Computed values

Within PBEsol on HSE06 geometries, a Mg atom occupying a Si lattice site neighboring antisite C on the Si sublattice in 4H-SiC (4H polytype, charge -1, spin 1/2, on the quasi-cubic site of Si and the quasi-cubic site of Si, about C1 symmetry, nucleus: Mg with 4 C at 2.07 to 2.26 Å, part of the defect, 2.26 Å from the atom with the most spin) (remark: the isotropic part lacks core polarization) is found to have a ²⁵Mg Fermi contact term a<sub>iso</sub> of 2.63 MHz and an axial component b of the ²⁵Mg hyperfine tensor (A<sub>∥</sub> = A<sub>iso</sub> + 2b) of -2.74 MHz.

A missing O atom neighboring a N atom occupying an O lattice site in rock-salt MgO (charge +2, spin 1/2, about C2 symmetry, nucleus: Mg with 5 O at 2.08 to 2.13 Å and 1 N at 2.22 Å, 2.22 Å from the atom with the most spin, mean of 2 alike) was studied in HSE06 (remark: the isotropic part lacks core polarization), where its ²⁵Mg Fermi contact term a<sub>iso</sub> equals 2.55 MHz and its axial component b of the ²⁵Mg hyperfine tensor (A<sub>∥</sub> = A<sub>iso</sub> + 2b) equals -0.18 MHz.

The C self-interstitial neighboring substitutional Mg in C (Fd-3m) (charge -1, spin 1/2, about Cs symmetry, nucleus: Mg with 11 C at 1.88 to 2.58 Å, part of the defect, 3.57 Å from the atom with the most spin) was studied in PBEsol on HSE06 geometries (remark: the isotropic part lacks core polarization), where its ²⁵Mg Fermi contact term a<sub>iso</sub> equals -0.19 MHz and its axial component b of the ²⁵Mg hyperfine tensor (A<sub>∥</sub> = A<sub>iso</sub> + 2b) equals 0.12 MHz.

C on B's site next to Mg on B's site in h-BN (P63/mmc) (at the measured lattice, charge +1, spin 1/2, about C1 symmetry, nucleus: Mg with 4 N at 1.94 to 2.14 Å, part of the defect, 1.97 Å from the atom with the most spin) was studied in DD-PBE0 on HSE06 geometries (remark: the isotropic part lacks core polarization), where its ²⁵Mg Fermi contact term a<sub>iso</sub> equals 8.66 MHz and its axial component b of the ²⁵Mg hyperfine tensor (A<sub>∥</sub> = A<sub>iso</sub> + 2b) equals -0.76 MHz.

Within PBEsol on HSE06 geometries, a W atom occupying a Hf lattice site neighboring a Mg atom occupying a Hf lattice site in HfZrO<sub>4</sub> (Pc) (polar orthorhombic phase, Hf and Zr in alternate (001) planes, charge +1, spin 1/2, about C1 symmetry, nucleus: Mg with 6 O at 2.03 to 2.38 Å, part of the defect, 2.1 Å from the atom with the most spin) (remark: the isotropic part lacks core polarization) is found to have a ²⁵Mg Fermi contact term a<sub>iso</sub> of 2.74 MHz and an axial component b of the ²⁵Mg hyperfine tensor (A<sub>∥</sub> = A<sub>iso</sub> + 2b) of -0.20 MHz.